## La2AgIn7 (P4mm, No. 99)
DFT (r2SCAN) results
mean La Bader volume: 27.1 Å3
mean Ag Bader volume: 24.4 Å3
mean In Bader volume: 26.9 Å3